Within r²SCAN, Ba2EuTaO6 in #148 is found to have a Pugh's ratio B/G of 2.86, a longitudinal sound velocity vL of 5.19 km s⁻¹, a transverse acoustic velocity of 2.53 km s⁻¹, a mean acoustic wave velocity of 2.85 km s⁻¹, a Debye temp. of 340 K and a lower limit of lattice thermal conductivity of 0.92 W m⁻¹ K⁻¹.
Ta5W in C2/m was studied in r²SCAN (remark: metallic, and in good metals electrons carry most of the heat), where its Pugh's ratio B/G equals 2.95, its longitudinal sound velocity vL equals 4.29 km s⁻¹, its transverse acoustic velocity equals 2.07 km s⁻¹, its mean acoustic wave velocity equals 2.33 km s⁻¹, its Debye temp. equals 266 K and its lower limit of lattice thermal conductivity equals 0.69 W m⁻¹ K⁻¹.
KInGe2O6 in #15 was studied in r²SCAN, where its Pugh's ratio B/G equals 1.97, its longitudinal sound velocity vL equals 5.75 km s⁻¹, its transverse acoustic velocity equals 3.16 km s⁻¹, its mean acoustic wave velocity equals 3.52 km s⁻¹, its Debye temp. equals 441 K and its lower limit of lattice thermal conductivity equals 1.2 W m⁻¹ K⁻¹.
Y2CoRuSi2 in P-4m2 was studied in r²SCAN (remark: metallic, and in good metals electrons carry most of the heat), where its Pugh's ratio B/G equals 1.57, its longitudinal sound velocity vL equals 5.79 km s⁻¹, its transverse acoustic velocity equals 3.40 km s⁻¹, its mean acoustic wave velocity equals 3.77 km s⁻¹, its Debye temp. equals 426 K and its lower limit of lattice thermal conductivity equals 1.0 W m⁻¹ K⁻¹.
Mg8V5O16 in P1 was studied in r2SCAN+U, where its Pugh's ratio B/G equals 1.92, its longitudinal sound velocity vL equals 8.41 km s⁻¹, its transverse acoustic velocity equals 4.66 km s⁻¹, its mean acoustic wave velocity equals 5.19 km s⁻¹, its Debye temp. equals 715 K and its lower limit of lattice thermal conductivity equals 2.1 W m⁻¹ K⁻¹.
Within r²SCAN, LaZn3P3 in P63/m is found to have a Pugh's ratio B/G of 1.96, a longitudinal sound velocity vL of 4.81 km s⁻¹, a transverse acoustic velocity of 2.65 km s⁻¹, a mean acoustic wave velocity of 2.96 km s⁻¹, a Debye temp. of 312 K and a lower limit of lattice thermal conductivity of 0.71 W m⁻¹ K⁻¹.
Within r²SCAN, Nb3WMn8 in #156 (remark: metallic, and in good metals electrons carry most of the heat) is found to have a Pugh's ratio B/G of 1.14, a longitudinal sound velocity vL of 5.47 km s⁻¹, a transverse acoustic velocity of 3.47 km s⁻¹, a mean acoustic wave velocity of 3.82 km s⁻¹, a Debye temp. of 468 K and a lower limit of lattice thermal conductivity of 1.2 W m⁻¹ K⁻¹.
LaPt2Cu3 in #65 was studied in r²SCAN (remark: metallic, and in good metals electrons carry most of the heat), where its Pugh's ratio B/G equals 2.39, its longitudinal sound velocity vL equals 4.40 km s⁻¹, its transverse acoustic velocity equals 2.28 km s⁻¹, its mean acoustic wave velocity equals 2.55 km s⁻¹, its Debye temp. equals 299 K and its lower limit of lattice thermal conductivity equals 0.77 W m⁻¹ K⁻¹.
SrPd8Cu4 in #139 was studied in r²SCAN (remark: metallic, and in good metals electrons carry most of the heat), where its Pugh's ratio B/G equals 2.84, its longitudinal sound velocity vL equals 4.57 km s⁻¹, its transverse acoustic velocity equals 2.24 km s⁻¹, its mean acoustic wave velocity equals 2.51 km s⁻¹, its Debye temp. equals 302 K and its lower limit of lattice thermal conductivity equals 0.82 W m⁻¹ K⁻¹.
In2HfF6 in #164 was studied in r²SCAN, where its Pugh's ratio B/G equals 1.36, its longitudinal sound velocity vL equals 2.28 km s⁻¹, its transverse acoustic velocity equals 1.39 km s⁻¹, its mean acoustic wave velocity equals 1.54 km s⁻¹, its Debye temp. equals 166 K and its lower limit of lattice thermal conductivity equals 0.37 W m⁻¹ K⁻¹.
Within r2SCAN+U, SrZnCo2F8 in #10 is found to have a Pugh's ratio B/G of 2.18, a longitudinal sound velocity vL of 4.72 km s⁻¹, a transverse acoustic velocity of 2.52 km s⁻¹, a mean acoustic wave velocity of 2.81 km s⁻¹, a Debye temp. of 354 K and a lower limit of lattice thermal conductivity of 0.97 W m⁻¹ K⁻¹.
Sr3As4 in #43 was studied in r2SCAN+rVV10, where its Pugh's ratio B/G equals 1.65, its longitudinal sound velocity vL equals 4.06 km s⁻¹, its transverse acoustic velocity equals 2.35 km s⁻¹, its mean acoustic wave velocity equals 2.61 km s⁻¹, its Debye temp. equals 255 K and its lower limit of lattice thermal conductivity equals 0.53 W m⁻¹ K⁻¹.
CaCuGeO4·H2O in #14 was studied in r²SCAN, where its Pugh's ratio B/G equals 1.97, its longitudinal sound velocity vL equals 6.07 km s⁻¹, its transverse acoustic velocity equals 3.34 km s⁻¹, its mean acoustic wave velocity equals 3.72 km s⁻¹, its Debye temp. equals 497 K and its lower limit of lattice thermal conductivity equals 1.4 W m⁻¹ K⁻¹.
Cu2ZnB2O6 in #14 was studied in r²SCAN, where its Pugh's ratio B/G equals 2.00, its longitudinal sound velocity vL equals 5.32 km s⁻¹, its transverse acoustic velocity equals 2.92 km s⁻¹, its mean acoustic wave velocity equals 3.25 km s⁻¹, its Debye temp. equals 447 K and its lower limit of lattice thermal conductivity equals 1.3 W m⁻¹ K⁻¹.
Within r2SCAN+U, Pb3Fe2F12 in #2 is found to have a Pugh's ratio B/G of 1.72, a longitudinal sound velocity vL of 3.32 km s⁻¹, a transverse acoustic velocity of 1.90 km s⁻¹, a mean acoustic wave velocity of 2.11 km s⁻¹, a Debye temp. of 260 K and a lower limit of lattice thermal conductivity of 0.68 W m⁻¹ K⁻¹.
Within r2SCAN+rVV10, C6H18Cl2MnN18O4 in #143 is found to have a Pugh's ratio B/G of 4.13, a longitudinal sound velocity vL of 3.91 km s⁻¹, a transverse acoustic velocity of 1.67 km s⁻¹, a mean acoustic wave velocity of 1.89 km s⁻¹, a Debye temp. of 268 K and a lower limit of lattice thermal conductivity of 0.91 W m⁻¹ K⁻¹.
Within r²SCAN, CuRuO(AsO4) in #2 is found to have a Pugh's ratio B/G of 2.43, a longitudinal sound velocity vL of 5.96 km s⁻¹, a transverse acoustic velocity of 3.07 km s⁻¹, a mean acoustic wave velocity of 3.44 km s⁻¹, a Debye temp. of 458 K and a lower limit of lattice thermal conductivity of 1.3 W m⁻¹ K⁻¹.
La4TiO4Se4 in #12 was studied in r²SCAN, where its Pugh's ratio B/G equals 1.89, its longitudinal sound velocity vL equals 4.57 km s⁻¹, its transverse acoustic velocity equals 2.55 km s⁻¹, its mean acoustic wave velocity equals 2.83 km s⁻¹, its Debye temp. equals 301 K and its lower limit of lattice thermal conductivity equals 0.68 W m⁻¹ K⁻¹.
Within r²SCAN, Mn2IrPt9 in #123 (remark: metallic, and in good metals electrons carry most of the heat) is found to have a Pugh's ratio B/G of 2.67, a longitudinal sound velocity vL of 4.39 km s⁻¹, a transverse acoustic velocity of 2.20 km s⁻¹, a mean acoustic wave velocity of 2.46 km s⁻¹, a Debye temp. of 297 K and a lower limit of lattice thermal conductivity of 0.80 W m⁻¹ K⁻¹.
ordered Hf0.75Zr0.25Pt in #6 was studied in r²SCAN (remark: metallic, and in good metals electrons carry most of the heat), where its Pugh's ratio B/G equals 3.30, its longitudinal sound velocity vL equals 4.11 km s⁻¹, its transverse acoustic velocity equals 1.91 km s⁻¹, its mean acoustic wave velocity equals 2.15 km s⁻¹, its Debye temp. equals 241 K and its lower limit of lattice thermal conductivity equals 0.62 W m⁻¹ K⁻¹.
BiSc2MoO8 in #65 was studied in r²SCAN (remark: metallic, and in good metals electrons carry most of the heat), where its Pugh's ratio B/G equals 2.11, its longitudinal sound velocity vL equals 6.93 km s⁻¹, its transverse acoustic velocity equals 3.73 km s⁻¹, its mean acoustic wave velocity equals 4.17 km s⁻¹, its Debye temp. equals 536 K and its lower limit of lattice thermal conductivity equals 1.5 W m⁻¹ K⁻¹.
Within r²SCAN, (NH4)2NaInF6 in Fm-3m is found to have a Pugh's ratio B/G of 2.12, a longitudinal sound velocity vL of 5.21 km s⁻¹, a transverse acoustic velocity of 2.80 km s⁻¹, a mean acoustic wave velocity of 3.13 km s⁻¹, a Debye temp. of 452 K and a lower limit of lattice thermal conductivity of 1.4 W m⁻¹ K⁻¹.
Within r²SCAN, La4Au2O9 in Pbcn is found to have a Pugh's ratio B/G of 2.48, a longitudinal sound velocity vL of 4.75 km s⁻¹, a transverse acoustic velocity of 2.44 km s⁻¹, a mean acoustic wave velocity of 2.73 km s⁻¹, a Debye temp. of 326 K and a lower limit of lattice thermal conductivity of 0.86 W m⁻¹ K⁻¹.
Within r2SCAN+rVV10, CaSnP in #129 (remark: metallic, and in good metals electrons carry most of the heat) is found to have a Pugh's ratio B/G of 1.68, a longitudinal sound velocity vL of 4.81 km s⁻¹, a transverse acoustic velocity of 2.77 km s⁻¹, a mean acoustic wave velocity of 3.08 km s⁻¹, a Debye temp. of 312 K and a lower limit of lattice thermal conductivity of 0.67 W m⁻¹ K⁻¹.
Within r²SCAN, Sc8Ge3BiTe4 in #166 (remark: metallic, and in good metals electrons carry most of the heat) is found to have a Pugh's ratio B/G of 1.57, a longitudinal sound velocity vL of 4.83 km s⁻¹, a transverse acoustic velocity of 2.84 km s⁻¹, a mean acoustic wave velocity of 3.14 km s⁻¹, a Debye temp. of 324 K and a lower limit of lattice thermal conductivity of 0.70 W m⁻¹ K⁻¹.
Within r2SCAN+rVV10, La5Au2O2 in #69 (remark: metallic, and in good metals electrons carry most of the heat) is found to have a Pugh's ratio B/G of 3.37, a longitudinal sound velocity vL of 3.59 km s⁻¹, a transverse acoustic velocity of 1.65 km s⁻¹, a mean acoustic wave velocity of 1.86 km s⁻¹, a Debye temp. of 187 K and a lower limit of lattice thermal conductivity of 0.43 W m⁻¹ K⁻¹.
Within r²SCAN, SrAu4 in #12 (remark: metallic, and in good metals electrons carry most of the heat) is found to have a Pugh's ratio B/G of 4.50, a longitudinal sound velocity vL of 2.81 km s⁻¹, a transverse acoustic velocity of 1.16 km s⁻¹, a mean acoustic wave velocity of 1.32 km s⁻¹, a Debye temp. of 139 K and a lower limit of lattice thermal conductivity of 0.36 W m⁻¹ K⁻¹.
MgCr2Ge4O12 in C2 was studied in r2SCAN+U, where its Pugh's ratio B/G equals 2.25, its longitudinal sound velocity vL equals 6.48 km s⁻¹, its transverse acoustic velocity equals 3.42 km s⁻¹, its mean acoustic wave velocity equals 3.83 km s⁻¹, its Debye temp. equals 501 K and its lower limit of lattice thermal conductivity equals 1.4 W m⁻¹ K⁻¹.
InF2 in #12 was studied in r²SCAN, where its Pugh's ratio B/G equals 2.73, its longitudinal sound velocity vL equals 3.53 km s⁻¹, its transverse acoustic velocity equals 1.75 km s⁻¹, its mean acoustic wave velocity equals 1.96 km s⁻¹, its Debye temp. equals 238 K and its lower limit of lattice thermal conductivity equals 0.65 W m⁻¹ K⁻¹.
Within r2SCAN+U, Ag2CuCoO4 in #10 is found to have a Pugh's ratio B/G of 3.39, a longitudinal sound velocity vL of 5.65 km s⁻¹, a transverse acoustic velocity of 2.60 km s⁻¹, a mean acoustic wave velocity of 2.93 km s⁻¹, a Debye temp. of 389 K and a lower limit of lattice thermal conductivity of 1.2 W m⁻¹ K⁻¹.
Within r²SCAN, CaZrO3 in #55 is found to have a Pugh's ratio B/G of 1.81, a longitudinal sound velocity vL of 7.88 km s⁻¹, a transverse acoustic velocity of 4.45 km s⁻¹, a mean acoustic wave velocity of 4.95 km s⁻¹, a Debye temp. of 625 K and a lower limit of lattice thermal conductivity of 1.7 W m⁻¹ K⁻¹.
Within r²SCAN, Ca4ScPd5 in #123 (remark: metallic, and in good metals electrons carry most of the heat) is found to have a Pugh's ratio B/G of 2.58, a longitudinal sound velocity vL of 4.19 km s⁻¹, a transverse acoustic velocity of 2.12 km s⁻¹, a mean acoustic wave velocity of 2.37 km s⁻¹, a Debye temp. of 257 K and a lower limit of lattice thermal conductivity of 0.62 W m⁻¹ K⁻¹.